First-principles data

Q: What does optB88-vdW//rev-vdW-DF2 give for the surface reaction Al(CH$_{3}$)$_{2}$(ads) + RhF$_{6}$(ads) → Al(CH$_{3}$)$_{2}$F(ads) + RhF$_{5}$(ads) on Rh(111) (remark: the same calculation in rev-vdW-DF2 missed its lab check; the saddle is only one stage's, and another may be higher; a lower minimum lies just before the saddle; DFT didn't follow the whole path; the top lies below the separated reactants or products)?
A: The activation barrier from the separately adsorbed reactants is -0.09 eV.

Task: estimate the rev-vdW-DF2 result for the surface reaction MoO$_{2}$Br$_{2}$(ads) + SiH$_{3}$(ads) → MoO$_{2}$Br(ads) + SiH$_{3}$Br(ads) on Mo(110) (remark: this method missed its lab check; a much lower path may exist; only an estimate, as no saddle converged; further bonds break past the saddle).
Answer: activation barrier from the separately adsorbed reactants 4.68 eV

Q: What does rev-vdW-DF2 give for the surface step H$_{2}$O* + I* → HI* + OH* on the (0001) face of ruthenium (remark: this method missed its lab check; the top lies below the separated reactants or products)?
A: The activation barrier from the separately adsorbed reactants is 1.82 eV.

Q: What does RPBE//rev-vdW-DF2 give for the reaction Ir(CH2CHCHCH2)(Cp)* + O* → Ir(CH2CHCCH2)(Cp)* + OH* on Ir(211) (remark: the barrier may be far too high, as the path may not begin at the reactant's lowest pose)?
A: The activation barrier from the separately adsorbed reactants is 1.93 eV.